Computed values

[r2SCAN+rVV10] Ga3NiYGe (space group No. 107): mass density = 6.94 g/cm^3, ΔE vs. competing phases = 23 meV atom⁻¹, cohesive energy of the solid = 4.28 eV atom⁻¹, electronic DOS g(E_F) = 0.35 per eV per atom